{"formula": "substitutional H on the O site at the 180° domain wall lying in the (21-30) plane of wurtzite ZnO", "case": "an IDB* broken by a kink at every 2.5 cells, which steps forward by shifting these kinks along, carrying one defect of charge +1 on every 89 Å² of wall", "xc": "r2SCAN+rVV10", "remark": "not checked against measurements; uncorrected for its images' field, which can attract the wall", "binding energy to the wall (positive if they attract) [eV]": 0.272, "size of its energy difference between the two domains [eV]": 0.001}
{"formula": "Al in place of Hf paired with a vacancy of O at the 180° domain wall on (100) in polar orthorhombic (Pca21) HfO2", "case": "with the tetragonal pattern kept and the polar layers in register, charge +1, defect at (0, 0, 0) and (0.25, -0.25, -0.25) of the non-polar parent's cell, 3-fold O site, one defect per 51 Å² of wall", "xc": "PBEsol on r2SCAN+rVV10 geometries", "remark": "not checked against measurements; the wall slides freely from some places; the fixed cell favours places midway through a step; the wall is held partway through a step, so it depends on the defects' spacing; uncorrected for its images' field, which can attract the wall", "binding energy to the wall (positive if they attract) [eV]": 0.302}
{"formula": "substitutional Sc on the Ga site at the 180° domain wall lying in the (21-30) plane of wurtzite GaN", "case": "an IDB* broken by a kink at every 2.5 cells, which steps forward by shifting these kinks along, carrying one defect of charge 0 on every 87 Å² of wall", "xc": "PBEsol on r2SCAN+rVV10 geometries", "remark": "not checked against measurements", "binding energy to the wall (positive if they attract) [eV]": 0.129, "size of its energy difference between the two domains [eV]": 0.000}
{"formula": "substitutional Ti on the Al site at the 180° domain wall lying in the (21-30) plane of wurtzite AlN", "case": "an IDB* broken by a kink at every 2.5 cells, which steps forward by shifting these kinks along, carrying one defect of charge +1 on every 82 Å² of wall", "xc": "r2SCAN on r2SCAN+rVV10 geometries", "remark": "not checked against measurements; uncorrected for its images' field, which can attract the wall", "binding energy to the wall (positive if they attract) [eV]": 0.074, "size of its energy difference between the two domains [eV]": 0.000}
{"formula": "a vacancy of O at the 180° domain wall on (100) in polar orthorhombic (Pca21) HfO2", "case": "with the tetragonal pattern reversed and the polar layers in register, charge +1, defect at (0.25, 0.75, 0.25) of the non-polar parent's cell, 3-fold O site, one defect per 51 Å² of wall", "xc": "r2SCAN+rVV10", "remark": "not checked against measurements; the wall slides freely from some places; uncorrected for its images' field, which can attract the wall", "binding energy to the wall (positive if they attract) [eV]": 0.571}
{"formula": "(Y_Hf, V_O) defect pair at the 180° domain wall parallel to (010) in the polar orthorhombic Pca2₁ phase of Hf0.5Zr0.5O2", "case": "with the tetragonal pattern reversed and the polar layers in register, which is locally Pbca, cations ordered in planes that alternate along c, charge +1, defect at (0, 0, 0) and (0.25, -0.25, -0.25) of the non-polar parent's cell, 3-fold O site, one defect per 53 Å² of wall", "xc": "LDA on r2SCAN+rVV10 geometries", "remark": "not checked against measurements; the defect partly reverses its neighbours; the defect changes its form as the wall passes; a layer can be half reversed, so the wall's places are only nominal; the defect's form is only metastable; uncorrected for its images' field, which can attract the wall", "binding energy to the wall (positive if they attract) [eV]": -0.051}
{"formula": "a vacancy of O at the 180° domain wall on (100) in polar orthorhombic (Pca21) Hf0.5Zr0.5O2", "case": "with the tetragonal pattern reversed and the polar layers in register, cations ordered in planes that alternate along c, charge 0, defect at (0.25, 0.75, 0.25) of the non-polar parent's cell, 3-fold O site, one defect per 51 Å² of wall", "xc": "LDA on r2SCAN+rVV10 geometries", "remark": "not checked against measurements; the two domains differ here, though by symmetry they shouldn't; the wall doesn't stay at some places; the wall slides freely from some places", "binding energy to the wall (positive if they attract) [eV]": 0.259}
{"formula": "substitutional La on the Al site at the 180° domain wall lying in the (10-10) plane of wurtzite AlN", "case": "IDB* zigzag wall, q = 0, 93 Å² of wall per defect", "xc": "HSE06 on r2SCAN+rVV10 geometries", "remark": "not checked against measurements; a deeper place may be missing", "binding energy to the wall (positive if they attract) [eV]": 0.048}
{"formula": "Al in place of Zn at the 180° domain wall on (21-30) in wurtzite ZnO", "case": "an IDB* with a kink every 2½ cells, whose step moves those kinks, charge +1, one defect per 89 Å² of wall", "xc": "r2SCAN on r2SCAN+rVV10 geometries", "remark": "not checked against measurements; uncorrected for its images' field, which can attract the wall", "binding energy to the wall (positive if they attract) [eV]": 0.115, "size of its energy difference between the two domains [eV]": 0.001}
{"formula": "Sc in place of Al paired with Sc in place of Al at the 180° domain wall on (11-20) in wurtzite AlN", "case": "the armchair inversion boundary, charge 0, defect at (0.333, 0.667, 0) and (-0.667, -0.333, 0) of the non-polar parent's cell, one defect per 107 Å² of wall", "xc": "PBEsol on r2SCAN+rVV10 geometries", "remark": "not checked against measurements", "binding energy to the wall (positive if they attract) [eV]": 0.052, "size of its energy difference between the two domains [eV]": 0.000}
{"formula": "Gd in place of Al at the 180° domain wall on (10-10) in wurtzite AlN", "case": "the zigzag inversion boundary IDB*, charge 0, one defect per 93 Å² of wall", "xc": "r2SCAN on r2SCAN+rVV10 geometries", "remark": "not checked against measurements", "binding energy to the wall (positive if they attract) [eV]": 0.037, "size of its energy difference between the two domains [eV]": 0.000}
{"formula": "Zn in place of Al at the 180° domain wall on (21-30) in wurtzite AlN", "case": "an IDB* with a kink every 2½ cells, whose step moves those kinks, charge -1, one defect per 82 Å² of wall", "xc": "PBEsol on r2SCAN+rVV10 geometries", "remark": "not checked against measurements; uncorrected for its images' field, which can attract the wall", "binding energy to the wall (positive if they attract) [eV]": 0.043, "size of its energy difference between the two domains [eV]": 0.000}
{"formula": "N in place of O at the 180° domain wall on (100) in polar orthorhombic (Pca21) Hf0.5Zr0.5O2", "case": "with the tetragonal pattern kept and the polar layers in register, cations ordered in planes that alternate along c, charge -1, defect at (0.25, 0.75, 0.25) of the non-polar parent's cell, 3-fold O site, one defect per 51 Å² of wall", "xc": "PBEsol on r2SCAN+rVV10 geometries", "remark": "not checked against measurements; the fixed cell favours places midway through a step; uncorrected for its images' field, which can attract the wall", "binding energy to the wall (positive if they attract) [eV]": -0.041}
{"formula": "Ta on the Hf sublattice at the 180° domain boundary on (100) in polar orthorhombic HfO2 (Pca2_1, No. 29)", "case": "tetragonal motif maintained across the boundary, polar layers not offset, defect with charge +1 at (0, 0, 0) in the paraelectric parent cell, 51 Å² of boundary per defect", "xc": "HSE06 on r2SCAN+rVV10 geometries", "remark": "not checked against measurements; the fixed cell favours places midway through a step; uncorrected for its images' field, which can attract the wall", "binding energy to the wall (positive if they attract) [eV]": 0.069}
{"formula": "Si in place of Al at the 180° domain wall on (21-30) in wurtzite AlN", "case": "an IDB* with a kink every 2½ cells, whose step moves those kinks, at +2% biaxial strain across the polar axis, charge +1, one defect per 82 Å² of wall", "xc": "PBEsol on r2SCAN+rVV10 geometries", "remark": "not checked against measurements; uncorrected for its images' field, which can attract the wall", "binding energy to the wall (positive if they attract) [eV]": 0.079, "size of its energy difference between the two domains [eV]": 0.000}
{"formula": "proton bound to O at the 180° domain wall on (100) in tetragonal BaTiO3", "case": "a and b constrained to SrTiO3 substrate values, total defect charge q = +1, defect at x, y, z = (0.5, 0, 0.5) in the non-polar parent phase cell, one per 65 Å² of wall area", "xc": "PBEsol on r2SCAN+rVV10 geometries", "remark": "not checked against measurements; uncorrected for its images' field, which can attract the wall", "binding energy to the wall (positive if they attract) [eV]": 0.013, "size of its energy difference between the two domains [eV]": 0.000}
{"formula": "Sc_Al–O_N pair at the 180° (10-10) domain wall in wurtzite AlN", "case": "zigzag-type inversion domain wall (IDB*), charge +1, defect occupying (0.333, 0.667, 0) and (0.333, 0.667, -0.5) of the non-polar reference cell, one per 93 Å² of wall", "xc": "LDA on r2SCAN+rVV10 geometries", "remark": "not checked against measurements; uncorrected for its images' field, which can attract the wall", "binding energy to the wall (positive if they attract) [eV]": 0.051, "size of its energy difference between the two domains [eV]": 0.268}
{"formula": "substitutional K on the Ba site at the 180° domain wall lying in the (100) plane of tetragonal BaTiO3", "case": "a and b constrained to SrTiO3 substrate values, total defect charge q = -1, defect at x, y, z = (0, 0, 0) in the non-polar parent phase cell, one per 65 Å² of wall area", "xc": "r2SCAN on r2SCAN+rVV10 geometries", "remark": "not checked against measurements; uncorrected for its images' field, which can attract the wall", "binding energy to the wall (positive if they attract) [eV]": 0.000, "size of its energy difference between the two domains [eV]": 0.000}
{"formula": "Y on the Hf sublattice at the 180° domain boundary on (010) in polar orthorhombic HfO2 (Pca2_1, No. 29)", "case": "with the tetragonal pattern reversed and the polar layers in register, which is locally Pbca, at +1% biaxial strain across the polar axis, charge -1, defect at (0, 0, 0) of the non-polar parent's cell, one defect per 53 Å² of wall", "xc": "LDA on r2SCAN+rVV10 geometries", "remark": "not checked against measurements; uncorrected for its images' field, which can attract the wall", "binding energy to the wall (positive if they attract) [eV]": 0.041, "size of its energy difference between the two domains [eV]": 0.000}
{"formula": "substitutional Mn on the Ti site at the 180° domain wall lying in the (100) plane of tetragonal PbTiO3", "case": "a and b constrained to SrTiO3 substrate values, total defect charge q = 0, defect at x, y, z = (0.5, 0.5, 0.5) in the non-polar parent phase cell, one per 65 Å² of wall area", "xc": "r2SCAN+rVV10", "remark": "not checked against measurements", "binding energy to the wall (positive if they attract) [eV]": 0.103, "size of its energy difference between the two domains [eV]": 0.001}
{"formula": "Al on the Zr sublattice at the 180° domain boundary on (010) in polar orthorhombic ZrO2 (Pca2_1, No. 29)", "case": "tetragonal motif maintained across the boundary, polar layers not offset, defect with charge -1 at (0, 0, 0) in the paraelectric parent cell, 54 Å² of boundary per defect", "xc": "r2SCAN+rVV10", "remark": "not checked against measurements; the wall slides freely from some places; uncorrected for its images' field, which can attract the wall", "binding energy to the wall (positive if they attract) [eV]": 0.431}
{"formula": "La in place of Hf at the 180° domain wall on (010) in polar orthorhombic (Pca21) Hf0.5Zr0.5O2", "case": "with the tetragonal pattern kept and the polar layers in register, cations ordered in planes that alternate along c, charge -1, defect at (0, 0, 0) of the non-polar parent's cell, one defect per 53 Å² of wall", "xc": "r2SCAN on r2SCAN+rVV10 geometries", "remark": "not checked against measurements; the wall slides freely from some places; uncorrected for its images' field, which can attract the wall", "binding energy to the wall (positive if they attract) [eV]": 0.177}
{"formula": "substitutional C on the N site at the 180° domain wall lying in the (21-30) plane of wurtzite AlN", "case": "kinked IDB* (one kink per 2½ cells) advancing by kink motion, +2% biaxial strain in the plane normal to the polar axis, defect charge -1, wall area per defect 82 Å²", "xc": "r2SCAN on r2SCAN+rVV10 geometries", "remark": "not checked against measurements; uncorrected for its images' field, which can attract the wall", "binding energy to the wall (positive if they attract) [eV]": 0.013, "size of its energy difference between the two domains [eV]": 0.000}
{"formula": "substitutional Lu on the Al site at the 180° domain wall lying in the (21-30) plane of wurtzite AlN", "case": "an IDB* broken by a kink at every 2.5 cells, which steps forward by shifting these kinks along, carrying one defect of charge 0 on every 82 Å² of wall", "xc": "HSE06 on r2SCAN+rVV10 geometries", "remark": "not checked against measurements", "binding energy to the wall (positive if they attract) [eV]": 0.049, "size of its energy difference between the two domains [eV]": 0.000}
{"formula": "B in place of Al paired with O in place of N at the 180° domain wall on (10-10) in wurtzite AlN", "case": "the zigzag inversion boundary IDB*, charge +1, defect at (0.333, 0.667, 0) and (-0.333, 0.333, 0) of the non-polar parent's cell, one defect per 93 Å² of wall", "xc": "LDA on r2SCAN+rVV10 geometries", "remark": "not checked against measurements; uncorrected for its images' field, which can attract the wall", "binding energy to the wall (positive if they attract) [eV]": 0.344, "size of its energy difference between the two domains [eV]": 0.000}
{"formula": "V_Al–O_N complex at the 180° (21-30) domain wall in wurtzite AlN", "case": "kinked IDB*, kink spacing 2½ cells, migrating by kink motion, charge state -2, defect at fractional coordinates (0.333, 0.667, 0) and (0.333, 0.667, -0.5) of the nonpolar parent cell, one defect per 82 Å² of wall", "xc": "HSE06 on r2SCAN+rVV10 geometries", "remark": "not checked against measurements; the defect partly reverses its neighbours; uncorrected for its images' field, which can attract the wall", "binding energy to the wall (positive if they attract) [eV]": 0.282, "size of its energy difference between the two domains [eV]": 0.834}
{"formula": "Ta in place of Nb at the 180° domain wall on (11-20) in R3c LiNbO3", "case": "the Y wall, charge 0, defect at (0.5, 0.5, 0.5) of the non-polar parent's rhombohedral cell, one defect per 82 Å² of wall", "xc": "LDA on r2SCAN+rVV10 geometries", "remark": "not checked against measurements", "binding energy to the wall (positive if they attract) [eV]": 0.027, "size of its energy difference between the two domains [eV]": 0.001}
{"formula": "Y in place of Zr paired with a vacancy of O at the 180° domain wall on (100) in polar orthorhombic (Pca21) ZrO2", "case": "with the tetragonal pattern kept and the polar layers in register, charge +1, defect at (0, 0, 0) and (0.25, -0.25, 0.25) of the non-polar parent's cell, 3-fold O site, one defect per 51 Å² of wall", "xc": "r2SCAN+rVV10", "remark": "not checked against measurements; the defect changes its form as the wall passes; a layer can be half reversed, so the wall's places are only nominal; the wall slides freely from some places; the fixed cell favours places midway through a step; the wall is held partway through a step, so it depends on the defects' spacing; uncorrected for its images' field, which can attract the wall", "binding energy to the wall (positive if they attract) [eV]": 0.547}
{"formula": "Yb_Li defect at the (11-20) 180° domain wall in R3c LiNbO3", "case": "Y-type domain wall, defect charge +2, position (0.25, 0.25, 0.25) referred to the paraelectric parent's rhombohedral cell, one defect per 82 Å² in the wall plane", "xc": "LDA on r2SCAN+rVV10 geometries", "remark": "not checked against measurements; uncorrected for its images' field, which can attract the wall", "binding energy to the wall (positive if they attract) [eV]": 0.014, "size of its energy difference between the two domains [eV]": 0.003}
{"formula": "Yb in place of Al at the 180° domain wall on (10-10) in wurtzite AlN", "case": "the zigzag inversion boundary IDB*, charge 0, one defect per 185 Å² of wall", "xc": "PBEsol on r2SCAN+rVV10 geometries", "remark": "not checked against measurements", "binding energy to the wall (positive if they attract) [eV]": 0.071, "size of its energy difference between the two domains [eV]": 0.000}
{"formula": "substitutional Al on the Ga site at the 180° domain wall lying in the (10-10) plane of wurtzite GaN", "case": "IDB* zigzag wall, q = 0, 99 Å² of wall per defect", "xc": "PBEsol on r2SCAN+rVV10 geometries", "remark": "not checked against measurements", "binding energy to the wall (positive if they attract) [eV]": 0.051, "size of its energy difference between the two domains [eV]": 0.000}
{"formula": "(Gd_Hf, V_O) defect pair at the 180° domain wall parallel to (010) in the polar orthorhombic Pca2₁ phase of HfO2", "case": "with tetragonal displacements inverted across the wall and no slip of the polar layers, giving local Pbca order, defect associate of charge +1 occupying (0, 0, 0) and (0.25, -0.25, -0.25) in reduced coordinates of the nonpolar parent, 3-fold coordinated oxygen site, 53 Å² of wall per associate", "xc": "HSE06 on r2SCAN+rVV10 geometries", "remark": "not checked against measurements; the defect partly reverses its neighbours; the defect changes its form as the wall passes; a layer can be half reversed, so the wall's places are only nominal; the defect's form is only metastable; uncorrected for its images' field, which can attract the wall", "binding energy to the wall (positive if they attract) [eV]": -0.062}